{"compound": "VCr2O6", "space_group": "P42/mnm", "system": "(001) surface, 8.6 Å film", "method": "rSCAN", "work function Φ [eV]": 4.8}
{"compound": "tetragonal lanthanum rhodium germanide LaRhGe3", "space_group": "I4mm, #107", "system": "Sb substitutional on Ge (5-fold site), 16.7% Sb doping", "method": "rSCAN", "density of states within about 0.4 eV of the Fermi energy [states/eV per atom]": 0.317}
{"compound": "orthorhombic ordered Cd0.75Zn0.25Te0.25Se0.75", "space_group": "Amm2, #38", "method": "AM05", "effective mass of electrons [mₑ]": 0.07}
{"compound": "CuO", "space_group": "P42/mmc", "system": "(101) surface, 10.2 Å film", "method": "r²SCAN", "density of states within about 0.2 eV of the Fermi energy [states/eV per atom]": 0.587}
{"compound": "tetragonal Ti2CN", "space_group": "I41/amd, #141", "method": "r²SCAN", "unit-cell parameter a [Å]": 4.275, "length of lattice vector c [Å]": 8.604}
{"compound": "orthorhombic Si2N2O", "space_group": "Cmc21, #36", "system": "Bi substitutional on Si, 25% Bi doping", "method": "PBE", "unit-cell parameter a [Å]": 9.570, "length of lattice vector b [Å]": 5.678, "length of lattice vector c [Å]": 5.106, "average distance from the dopant site to its 4 nearest neighbors [Å]": 2.212, "relative change in mean atomic volume [%]": 12.49}
{"compound": "cubic ordered Ba0.75Sr0.25F2", "space_group": "Pm-3m, #221", "method": "PET-MAD-S 1.6+D3(BJ) (machine-learned potential)", "bulk elastic modulus [GPa]": 65}
{"compound": "half-Heusler MgPtSb", "space_group": "F-43m, #216", "system": "neutral Pt vacancy, 24-atom cell, chemical potentials of the pure elements", "method": "PET-MAD-S 1.6 (machine-learned potential)", "formation energy E_f [eV]": 1.8}
{"compound": "cubic ordered Cd2Sn0.5Si0.5O4", "space_group": "F-43m, #216", "method": "PBEsol", "E_form [eV/atom]": -1.5}
{"compound": "monoclinic platinum palladium silicide PtPdSi2", "space_group": "P21/m, #11", "system": "(010) facet, 3.6 Å thin film", "method": "PBEsol", "surface energy per unit area [J/m2]": 1.4}
{"compound": "hexagonal niobium molybdenum sulfide NbMoS4", "space_group": "P-6m2, #187", "system": "In substitutional on Nb, on 1 of 4 sublattice sites", "method": "r²SCAN", "remark": "doubtful: it includes the strain energy of another functional's geometry", "ΔE_sub [eV]": 4.1}
{"compound": "ScInSi2O7", "space_group": "C2", "system": "neutral O vacancy (site 4 of 4), 33-atom cell, from the pure elements", "method": "MACE-MPA-0 (machine-learned potential)", "formation energy E_f [eV]": 5.7}
{"compound": "rhombohedral ordered MgIn0.5Ga1.5O4", "space_group": "R-3m, #166", "method": "PBE+D3", "remark": "doubtful", "directionally averaged hole effective mass (harmonic mean) [mₑ]": 1.567}
{"compound": "monoclinic ordered TaAs0.75P0.25", "space_group": "C2, #5", "method": "PBEsol", "crystallographic density D_x [g cm⁻³]": 12.18, "mean nearest-neighbor separation [Å]": 2.560, "unit-cell parameter a [Å]": 4.817, "length of lattice vector b [Å]": 11.51, "length of lattice vector c [Å]": 4.816, "β (conventional cell) [°]": 90.27}
{"compound": "orthorhombic ordered Hf0.75Zr0.25O2", "space_group": "Pmm2, #25", "system": "neutral O vacancy (site 3 of 6), 24-atom cell, chemical potentials of the pure elements", "method": "r2SCAN+D3(BJ)-ATM", "remark": "doubtful: it includes the strain energy of another functional's geometry", "formation energy E_f [eV]": 6.6}
{"compound": "cubic ThNi2 intermetallic", "space_group": "Fd-3m, #227", "system": "neutral Th vacancy, 24-atom cell, Th-rich growth conditions", "method": "r2SCAN+rVV10", "formation energy E_f [eV]": -1.2}